Relaxed structures from a DFT study of the reaction C6H15O3Si* → C6H14O3Si + H* at a full inhibitor layer of trimethoxy(propyl)silane (bound by Si(nPr)(OMe)3 → SiC6H15O3* + ½ H2; 1.9 per nm²) on bare Ru(0001)

They can include metastable forms and reference structures, such as a clean host or a free molecule. Learned potentials proposed many of the starting structures, and made any amorphous part.

A slab (C12H31O6Ru100Si2), relaxed in r2SCAN+rVV10 with the first 50 atoms held:
151
Lattice="13.485 0 0 -6.7425 11.6784 0 0 0 27.5" pbc="T T F"
Ru 0 1.557 6
Ru 2.697 1.557 6
Ru 5.394 1.557 6
Ru 8.091 1.557 6
Ru 10.788 1.557 6
Ru -1.349 3.893 6
Ru 1.348 3.893 6
Ru 4.045 3.893 6
Ru 6.742 3.893 6
Ru 9.439 3.893 6
Ru -2.697 6.229 6
Ru 0 6.229 6
Ru 2.697 6.229 6
Ru 5.394 6.229 6
Ru 8.091 6.229 6
Ru -4.046 8.564 6
Ru -1.349 8.564 6
Ru 1.348 8.564 6
Ru 4.045 8.564 6
Ru 6.742 8.564 6
Ru -5.394 10.9 6
Ru -2.697 10.9 6
Ru 0 10.9 6
Ru 2.697 10.9 6
Ru 5.394 10.9 6
Ru 1.348 0.779 8.126
Ru 4.045 0.779 8.126
Ru 6.742 0.779 8.126
Ru 9.439 0.779 8.126
Ru 12.136 0.779 8.126
Ru 0 3.114 8.126
Ru 2.697 3.114 8.126
Ru 5.394 3.114 8.126
Ru 8.091 3.114 8.126
Ru 10.788 3.114 8.126
Ru -1.349 5.45 8.126
Ru 1.348 5.45 8.126
Ru 4.045 5.45 8.126
Ru 6.742 5.45 8.126
Ru 9.439 5.45 8.126
Ru -2.697 7.786 8.126
Ru 0 7.786 8.126
Ru 2.697 7.786 8.126
Ru 5.394 7.786 8.126
Ru 8.091 7.786 8.126
Ru -4.046 10.121 8.126
Ru -1.349 10.121 8.126
Ru 1.348 10.121 8.126
Ru 4.045 10.121 8.126
Ru 6.742 10.121 8.126
Ru 2.694 1.559 10.242
Ru 5.396 1.552 10.242
Ru 8.087 1.557 10.243
Ru -1.345 3.892 10.248
Ru 4.043 3.893 10.248
Ru -2.695 6.222 10.244
Ru 2.692 6.233 10.248
Ru 5.39 6.23 10.249
Ru -1.344 8.572 10.244
Ru 2.695 10.9 10.248
Ru -0.002 1.552 10.25
Ru 10.786 1.558 10.25
Ru 1.346 3.898 10.263
Ru 6.741 3.892 10.264
Ru 9.441 3.893 10.253
Ru 0 6.225 10.253
Ru 8.093 6.237 10.257
Ru -4.053 8.567 10.271
Ru 1.349 8.564 10.255
Ru 4.044 8.563 10.255
Ru 6.747 8.564 10.258
Ru -5.389 10.897 10.266
Ru -2.694 10.901 10.252
Ru -0.001 10.903 10.252
Ru 5.391 10.905 10.255
Ru 1.359 0.796 12.274
Ru 4.052 0.804 12.292
Ru 6.748 0.778 12.301
Ru 9.437 0.782 12.303
Ru 12.103 0.782 12.282
Ru -0.002 3.084 12.336
Ru 2.724 3.086 12.285
Ru 5.385 3.093 12.327
Ru 8.112 3.099 12.302
Ru 10.759 3.09 12.292
Ru 6.755 5.421 12.32
Ru 9.428 5.417 12.285
Ru -1.378 5.459 12.342
Ru 1.375 5.47 12.343
Ru 4.044 5.451 12.305
Ru -2.677 7.787 12.282
Ru 0.019 7.828 12.286
Ru 2.717 7.813 12.299
Ru 5.354 7.787 12.288
Ru -4.013 10.137 12.341
Ru -1.308 10.14 12.288
Ru 1.349 10.119 12.31
Ru 4.015 10.126 12.293
Ru 6.711 10.14 12.338
Ru 8.079 7.762 12.367
H 5.33 4.618 13.38
H -2.411 7.616 14.371
C -1.544 5.612 14.501
H 6.86 5.797 14.509
O -0.041 3.139 14.595
O 1.33 5.439 14.591
C 8.043 7.6 14.561
O -4.043 10.085 14.579
O 6.758 10.181 14.575
H -0.679 7.6 14.686
H 0.68 1.233 14.812
H -2.463 5.082 14.793
H 8.977 7.092 14.837
H 5.905 7.252 14.757
H 3.31 0.367 14.851
C -1.612 7.07 14.943
C 6.856 6.771 15.045
H 5.322 11.583 15.022
Si -0.078 4.733 15.106
H 3.304 5.682 15.112
H 2.318 7.166 15.134
Si 8.068 9.32 15.137
H 4.77 9.898 15.079
H 1.867 2.511 15.17
H -2.227 10.797 15.229
C 0.82 2.212 15.281
C 5.598 10.57 15.326
C -3.284 11.06 15.309
C 2.33 6.1 15.381
H 0.547 2.165 16.336
H 2.12 5.943 16.439
C -1.927 7.31 16.419
H 5.827 10.534 16.391
H -3.606 11.081 16.35
C 6.818 6.432 16.534
H -2.076 8.374 16.617
O 0.131 4.673 16.739
H 6 5.739 16.748
H -2.834 6.774 16.709
O -5.509 9.652 16.745
H 7.75 5.951 16.842
H -1.108 6.957 17.05
H 6.673 7.326 17.144
H -1.885 4.361 17.197
C -0.886 4.22 17.619
H -4.552 8.002 17.587
H -0.751 3.157 17.844
C -4.799 9.043 17.807
H -3.871 9.585 18.011
H -0.819 4.783 18.551
H 8.062 9.073 18.701

A molecule (C6H14O3Si), relaxed in r2SCAN+rVV10:
24
C6H14O3Si
Si 0.327 -0.234 -0.084
C -2.209 1.685 0.718
C -2.17 0.989 -0.6
C -1.193 0.185 -1.037
H -2.283 2.768 0.577
H -3.101 1.392 1.28
H -1.331 1.476 1.329
H -3.031 1.174 -1.243
H -1.31 -0.251 -2.027
C -0.789 -2.061 1.507
O 0.036 -0.915 1.372
H -0.42 -2.895 0.901
H -1.819 -1.843 1.209
H -0.781 -2.36 2.555
C 2.401 -1.807 -0.688
O 1.15 -1.25 -1.069
H 2.74 -2.458 -1.493
H 3.148 -1.025 -0.524
H 2.309 -2.395 0.23
C 1.68 1.999 -0.627
O 1.23 1.06 0.336
H 2.307 1.523 -1.387
H 0.838 2.488 -1.127
H 2.27 2.755 -0.11
